With AMSET without the carriers' screening of phonons (r2SCAN's bands fitted to HSE06's, with spin-orbit coupling), we obtain for cobalt phosphoselenide (CoPSe) [Pbca, orthorhombic] a Seebeck coefficient calculated with AMSET at 600 K and a hole concentration of 10¹⁹ cm⁻³ of 394 uV/K, a Fröhlich scattering rate for holes in the pristine material at 600 K of 21.4 per ps, a relative contribution of polar optical phonons to hole scattering in the pure crystal at 600 K of 73 % and a hole conductivity σ_p from AMSET (10¹⁹ holes/cm³, 600 K) of 127 S/cm. With AMSET without the carriers' screening of phonons (r2SCAN's bands fitted to HSE06's, without spin-orbit coupling), we obtain for Zn4TeS3 [Pmn21] (temperature: 600, bands: hse06, carriers: holes, doping: 19) a Seebeck coefficient calculated with AMSET at 600 K and a hole concentration of 10¹⁹ cm⁻³ of 412 uV/K, an AMSET power factor S²σ at optimal hole doping at 600 K of 8.6 μW/(cm K²), a doping-optimised p-type AMSET power factor along the most favourable axis at 600 K of 11.1 μW/(cm K²), an AMSET peak σS² along the most favorable axis divided by σS² along the least favorable axis at equal p-type doping and 600 K of 1.6 and a maximum p-type thermoelectric figure of merit at 600 K (assumed κ_L) of 0.34.